DFT results

| Crystal | System | Functional | Remark | Result |
|---|---|---|---|---|
| elementary step PFO* + * → PO* + F* on Mo(110) | - | optB88-vdW//rev-vdW-DF2 | not checked against measurements | energy of reaction with all species adsorbed separately -0.80 eV |
| bare W(110) | reaction MoOCl4 → MoOCl3* + Cl* at a full inhibitor layer of butanethiol (bound by BuSH → C4H9* + S* + ½ H2; 2.7 per nm²), less one molecule per cell,, 1.48 nm² cell | optB88-vdW//r2SCAN+rVV10 | not checked against measurements; other bonds change too | ΔE_r for forming the adsorbed products from the non-interacting reactants -5.26 eV |
| a-TiO2 with a surface OH coverage of 4.1 per nm² | reaction C4H9S* + H* → BuSH at a full inhibitor layer of butanethiol (bound by BuSH + OH* → C4H9S* + H2O; 2.7 per nm²), surface cell area 1.46 nm² | HSE06-D3(BJ)//r2SCAN+rVV10 | r2SCAN+rVV10 missed its lab check on layers' densities and losses; one patch of a glass that a learned potential made; the reference surface relaxed to a lower form | reaction energy to the adsorbed products -0.22 eV; ΔE_r (gaseous product desorbed) 0.90 eV; energy cost of desorbing the volatile by-product 1.12 eV |
| amorphous SiO2 with a surface concentration of 1.4 free –OH sites/nm² | etch step (*O)3SiF + HF(g) + HF(g) → (*O)2SiF2 + *OH + HF(g) (HF breaking the Si-O back bond, with a second HF as the proton's relay), cleavage of the 1.65 Å bond of the Si initially coordinated by F at 1.58 Å and O at 1.63, 1.63 and 1.65 Å, cell area 1.45 nm² | HSE06-D3(BJ)//r2SCAN+rVV10 | not checked against measurements; one patch of a glass that a learned potential made; one site of one small amorphous model; other bonds change too; the surface is metastable, as it has a lower form | overall reaction energy (isolated reactants to isolated products) -2.00 eV; final-state energy relative to the separated reactants (products still adsorbed) -2.44 eV; energy required to desorb the volatile reaction product 0.44 eV |
| elementary step H2* → 2 H* on NiSi(111) with mixed Ni/Si termination | - | rev-vdW-DF2 | not checked against measurements | energy of reaction with all species adsorbed separately -1.15 eV |
| Ru(OH)* + H* → Ru* + H2O* on RuAl (100), Al-terminated surface | - | optB88-vdW//rev-vdW-DF2 | this method puts whole depositions too far uphill | energy of reaction with all species adsorbed separately 0.59 eV |
| cleavage of adsorbed Si2H6 into adsorbed SiH3SiH2 and one H adatom on the Si-terminated (021) face of TiSi2 in the C49 structure (lattice constants ordered a < c < b) | - | optB88-vdW//rev-vdW-DF2 | not checked against measurements | energy of reaction with all species adsorbed separately -1.03 eV |
| bare β-Ga2O3(010) | ligand transfer O* + SF4 → O-SF3* + F*, which hands F to a top Ga atom (originally bonded to 3 O), 1.37 nm² cell | RPBE//r2SCAN+rVV10 | not checked against measurements; the surface is metastable, as it has a lower form | energy of the product relative to the separated reactants -1.07 eV |
| Hf(NH2)I2(a) → Hf(NH2)I(a) + I(a) on HfN(100)-Hf/N | - | r2SCAN+rVV10//rev-vdW-DF2 | this method puts whole depositions too far uphill; the program warned about an electronic state | energy of reaction with all species adsorbed separately -0.08 eV |
| SiO_ads → O_ads + Si_ads step on the Si-terminated CoSi2(111) surface | - | RPBE//rev-vdW-DF2 | not checked against measurements | energy of reaction with all species adsorbed separately 0.60 eV |
| reaction Mo((CH3)3CN)2(N(CH3)2)(NH3)* → Mo((CH3)3CN)2(N(CH3)2)(NH2)* + H* on Mo/N-terminated β-Mo2N(001) | - | rev-vdW-DF2 | this method puts whole depositions too far uphill; the program warned about an electronic state | energy of reaction with all species adsorbed separately -1.46 eV |
| a-HfO2 with a surface OH coverage of 6.7 per nm² | reaction [CH3S]* + Hf(NMe2)4 → NMe2* + [CH3S]Hf(NMe2)3 (Hf(NMe2)4 = tetrakis(dimethylamido)hafnium) at a full inhibitor layer of methanethiol (bound by MeSH + OH* → CH3S* + H2O; 3.3 per nm²), less one molecule per cell,, surface cell area 1.19 nm² | HSE06-D3(BJ)//r2SCAN+rVV10 | not checked against measurements; in the adsorbed product the ligand only bridges to the surface; one patch of a glass that a learned potential made | ΔE_r for forming the adsorbed products from the non-interacting reactants -1.17 eV |
| amorphous InGaZnO4 with 6.9 OH per nm² | etch step HBr(g) → Br (held as an anion, near the surface but with no covalent bond to it) + H (on 1 O) (HBr splitting its H-Br bond, starting over Ga and O), 1.16 nm² cell | HSE06-D3(BJ)//r2SCAN+rVV10 | not checked against measurements; one patch of a glass that a learned potential made; the surface is metastable, as it has a lower form | energy of the product relative to the separated reactants -1.36 eV |
| reaction CH3NH* → CH2NH* + H* on Si-terminated ZrSi2(021) (axes c < a < b) | - | r2SCAN+rVV10//rev-vdW-DF2 | not checked against measurements | energy of reaction with all species adsorbed separately 0.45 eV |
| reaction SiCH3* → CH3* + Si* on Si-terminated tetragonal MoSi2(112) | - | r2SCAN+rVV10//rev-vdW-DF2 | not checked against measurements; the surface itself rearranges | energy of reaction with all species adsorbed separately -0.34 eV |
| Si(100)-(2×1), with one NH2 and one H on each dimer, and every NH2 on the same side of the row | reaction Si-H* + SiMe3(NMe2) → Si-SiMe3* + HNMe2 (SiMe3(NMe2) = (dimethylamino)trimethylsilane), 1.18 nm² cell | optB88-vdW//r2SCAN+rVV10 | not checked against measurements | ΔE_r for forming the adsorbed products from the non-interacting reactants -0.44 eV; overall reaction energy, separated reactants to separated products 0.03 eV; energy cost of desorbing the volatile by-product 0.47 eV |
| elementary step CH2C(C)C(CH3)CO* + O* → CHC(C)C(CH3)CO* + OH* on Ru(10-15) | - | r2SCAN+rVV10//rev-vdW-DF2 | not checked against measurements | energy of reaction with all species adsorbed separately 0.69 eV |
| reaction Rh(acac)2* → Rh(acac)* + acac* on Si-terminated MnP-type RhSi(011) (axes b < a < c) | acac: acetylacetonate | RPBE//rev-vdW-DF2 | this method puts whole depositions too far uphill | energy of reaction with all species adsorbed separately -0.27 eV |
| dissociation step *CH2NH2 → *CH2 + *NH2 on the (111) facet of Ni | - | r2SCAN+rVV10//rev-vdW-DF2 | not checked against measurements | energy of reaction with all species adsorbed separately -0.25 eV |
| a-Si3N4 with an areal density of 4.3 per nm² for NH2 and 4.3 per nm² for NH | reaction APTES → C9H22NO3Si* + H* (by N-H scission, opening one of the surface's Si-N bonds; APTES = (3-aminopropyl)triethoxysilane), surface cell area 1.16 nm² | optB88-vdW//r2SCAN+rVV10 | not checked against measurements; its edge-sharing tetrahedra may be unusually reactive; one patch of a glass that a learned potential made; the slab has a lower form | reaction energy from the separated reactants to the adsorbed products, with the surface annealed -1.39 eV |
| reaction ScHBr2* + H* → ScBr2* + H2* on the Al/Sc-terminated Al3Sc(111) surface | - | RPBE//rev-vdW-DF2 | this method puts whole depositions too far uphill | energy of reaction with all species adsorbed separately 0.37 eV |
| GaN(0001), with three F for every four top Ga atoms | etch step *GaF2 + *N + HF(g) + H2O(g) → *GaF2-F + *N-H + H2O(g) (HF splitting its H-F bond over GaF2 and N, with H2O as the proton's relay), 1.05 nm² supercell | RPBE//r2SCAN+rVV10 | not checked against measurements; other bonds change too; the polar slab has an unscreened field | overall reaction energy, separated reactants to separated products 0.04 eV |
| F-terminated Si0.5Ge0.5(100)-(2×1) surface with one F per dimer atom | etch step (*Ge)(*Si)SiF2 + F(g) → (*Ge)SiF3 + *Si• (F• breaking the Si-Si back bond; once the site has reacted with 1 F2), Si site with initial bonds d(Si–F) = 1.59 and 1.59 Å, d(Si–Si) = 2.34 Å, d(Si–Ge) = 2.38 Å, A_cell = 1.22 nm² | HSE06-D3(BJ)//r2SCAN+rVV10 with a CCSD(T) cluster correction | not checked against measurements; one random arrangement of the alloy; the path was followed in a higher electronic state | energy of the product relative to the separated reactants -3.93 eV |
| fluorinated α-Al2O3(0001), with 15.3 F per nm² | ligand transfer F* + Hhfac → hfac* + HF, which hands hfac to a top Al atom (originally bonded to 3 O and 3 F), 1.37 nm² cell | ωB97M-V//r2SCAN+rVV10 | not checked against measurements; the ligand ends on another atom | overall reaction energy, separated reactants to separated products 1.57 eV |